First-principles data

triiron silicide (#221), transition: Curie by PBE linear response, mean field -> Curie temperature T_C in the mean-field approximation (linear-response method) 1308 K